Simulation summary

Crystal & Space group & System & Theory & Remark & Result \\
\hline
MgS2 & Pa-3, #205 & (001) surface, 6.1 Å thin film & HSE06 & - & mean nearest-neighbor separation 2.230 Å; distance between the top and bottom atomic planes of the slab 4.394 Å; minimum interatomic distance 2.086 Å \\
Co2Fe8Si & C2/m, #12 & (100) surface, 20.6 Å thin film & PBEsol & - & mean nearest-neighbor separation 2.395 Å; distance between the top and bottom atomic planes of the slab 19.66 Å; minimum interatomic distance 2.323 Å \\
C2Ti2V & C2/m, #12 & (001) surface, 16.6 Å thin film & r²SCAN & - & mean nearest-neighbor separation 1.990 Å; distance between the top and bottom atomic planes of the slab 15.25 Å; minimum interatomic distance 1.807 Å \\
Al4CaNi2Sc & Amm2, #38 & (010) surface, 6.0 Å thin film & r²SCAN & - & mean nearest-neighbor separation 2.505 Å; distance between the top and bottom atomic planes of the slab 4.612 Å; minimum interatomic distance 2.408 Å \\
Al2SiTe & I-42d, #122 & (110) surface, 18.9 Å thin film & HSE06 & - & mean nearest-neighbor separation 2.494 Å; distance between the top and bottom atomic planes of the slab 17.56 Å; minimum interatomic distance 2.384 Å \\
CoNi & P-3m1, #164 & (10-11) surface, 6.2 Å thin film & PBEsol & - & mean nearest-neighbor separation 2.368 Å; distance between the top and bottom atomic planes of the slab 5.740 Å; minimum interatomic distance 2.344 Å \\
AuGaNi2 & Pmma, #51 & (100) surface, 8.9 Å thin film & r²SCAN & - & mean nearest-neighbor separation 2.445 Å; distance between the top and bottom atomic planes of the slab 7.975 Å; minimum interatomic distance 2.349 Å \\
CsNbTe4Tl2 & I-42m, #121 & (001) surface, 9.0 Å thin film & HSE06 & - & mean nearest-neighbor separation 2.951 Å; distance between the top and bottom atomic planes of the slab 7.347 Å; minimum interatomic distance 2.595 Å \\
AlInMg & P4/nmm, #129 & (100) surface, 7.7 Å thin film & r²SCAN & - & mean nearest-neighbor separation 2.907 Å; distance between the top and bottom atomic planes of the slab 6.257 Å; minimum interatomic distance 2.711 Å \\
SiTi2 & I4/mcm, #140 & (100) surface, 12.2 Å thin film & r²SCAN & - & mean nearest-neighbor separation 2.547 Å; distance between the top and bottom atomic planes of the slab 10.74 Å; minimum interatomic distance 2.459 Å \\
AlCoTiV & F-43m, #216 & (110) surface, 4.2 Å thin film & r²SCAN & - & mean nearest-neighbor separation 2.395 Å; distance between the top and bottom atomic planes of the slab 2.556 Å; minimum interatomic distance 2.279 Å \\
Ru4ScSn6 & I-42m, #121 & (001) surface, 9.8 Å thin film & r²SCAN & - & mean nearest-neighbor separation 2.656 Å; distance between the top and bottom atomic planes of the slab 8.919 Å; minimum interatomic distance 2.561 Å \\
K2PdS2 & Cmc21 & (010) surface, 5.7 Å film & HSE06 & - & mean nearest-neighbor separation 2.709 Å; distance between the top and bottom atomic planes of the slab 4.870 Å; minimum interatomic distance 2.372 Å \\
Sc3VRu4 & P4/mmm & (110) surface, 6.6 Å film & r²SCAN & - & mean nearest-neighbor separation 2.606 Å; distance between the top and bottom atomic planes of the slab 4.705 Å; minimum interatomic distance 2.432 Å \\
CN4NbTi4 & I4/mmm, #139 & (001) surface, 10.6 Å thin film & r²SCAN & - & mean nearest-neighbor separation 2.083 Å; distance between the top and bottom atomic planes of the slab 8.675 Å; minimum interatomic distance 1.981 Å \\
ZrPtSi & P63mc & (10-10) surface, 14.6 Å film & r²SCAN & - & mean nearest-neighbor separation 2.559 Å; distance between the top and bottom atomic planes of the slab 13.24 Å; minimum interatomic distance 2.379 Å \\
N2SeTh2 & P-3m1, #164 & (11-20) surface, 4.0 Å thin film & HSE06 & - & mean nearest-neighbor separation 2.358 Å; distance between the top and bottom atomic planes of the slab 2.245 Å; minimum interatomic distance 2.178 Å \\
Ir3MgV2 & P4/mmm, #123 & (110) surface, 9.9 Å thin film & r²SCAN & - & mean nearest-neighbor separation 2.548 Å; distance between the top and bottom atomic planes of the slab 8.800 Å; minimum interatomic distance 2.427 Å \\
AgSr4 & I4/m, #87 & (001) surface, 8.1 Å thin film & r²SCAN & - & mean nearest-neighbor separation 3.340 Å; distance between the top and bottom atomic planes of the slab 6.194 Å; minimum interatomic distance 3.242 Å \\
GeLaPt2 & Pnma, #62 & (100) surface, 3.8 Å thin film & r²SCAN & - & mean nearest-neighbor separation 2.624 Å; distance between the top and bottom atomic planes of the slab 2.544 Å; minimum interatomic distance 2.535 Å \\
Fe2Ni5 & C2/m, #12 & (100) surface, 15.0 Å thin film & PBEsol & - & mean nearest-neighbor separation 2.420 Å; distance between the top and bottom atomic planes of the slab 14.01 Å; minimum interatomic distance 2.358 Å \\
AsMnNb & P-62m, #189 & (10-10) surface, 5.6 Å thin film & PBEsol & not the ground state & mean nearest-neighbor separation 2.489 Å; distance between the top and bottom atomic planes of the slab 4.181 Å; minimum interatomic distance 2.444 Å \\
DyS & Fm-3m, #225 & (110) surface, 3.9 Å thin film & PBEsol & not the ground state & mean nearest-neighbor separation 2.636 Å; distance between the top and bottom atomic planes of the slab 2.136 Å; minimum interatomic distance 2.636 Å \\
BrI2Na3 & Immm, #71 & (001) surface, 13.3 Å thin film & HSE06 & - & mean nearest-neighbor separation 3.049 Å; distance between the top and bottom atomic planes of the slab 11.37 Å; minimum interatomic distance 2.897 Å \\
RhPt2Ge4 & C2/m & (010) surface, 8.4 Å film & r²SCAN & - & mean nearest-neighbor separation 2.435 Å; distance between the top and bottom atomic planes of the slab 6.840 Å; minimum interatomic distance 2.377 Å \\
Zr8N2O3 & C2/m & (110) surface, 5.5 Å film & r²SCAN & - & mean nearest-neighbor separation 2.177 Å; distance between the top and bottom atomic planes of the slab 3.702 Å; minimum interatomic distance 2.147 Å \\
AgAlHg2S4 & I-42m, #121 & (100) surface, 5.8 Å thin film & HSE06 & - & mean nearest-neighbor separation 2.304 Å; distance between the top and bottom atomic planes of the slab 6.087 Å; minimum interatomic distance 2.238 Å \\
NbTi2 & - & (001) slab, roughly 13 Å in thickness, outermost Ti sites occupied by Ta & PBEsol & - & mean nearest-neighbor separation 2.758 Å; distance between the outermost atomic planes 11.63 Å; nearest-neighbour separation between a substitutional atom and the host film 2.718 Å \\
orthorhombic B4Fe & - & (001) surface, 7.5 Å thin film & PBEsol & - & mean nearest-neighbor separation 1.732 Å; distance between the top and bottom atomic planes of the slab 5.782 Å; minimum interatomic distance 1.635 Å \\
GeIrY2 & P2_1/m, #11 & (010) surface, 8.2 Å thin film & r²SCAN & - & mean nearest-neighbor separation 2.671 Å; distance between the top and bottom atomic planes of the slab 6.357 Å; minimum interatomic distance 2.480 Å \\
CoIrNb & P6_3/mmc, #194 & (11-20) surface, 8.4 Å thin film & r²SCAN & - & mean nearest-neighbor separation 2.458 Å; distance between the top and bottom atomic planes of the slab 6.343 Å; minimum interatomic distance 2.352 Å \\
Pt2Se10Ta2Ti & Cm, #8 & isolated sheet, number of layers: 2 & r2SCAN+D3(BJ) & - & mean nearest-neighbor separation 2.521 Å; distance between the outermost atomic planes 9.386 Å; average interlayer spacing 5.943 Å \\